Simulation summary

BaCa₂Zn₃O₃S₃ (R3, #146) by RPA@r2SCAN -> ΔH_mix relative to BaZnOS (P3m1) and CaZnOS (P3m1) -12.03 meV/atom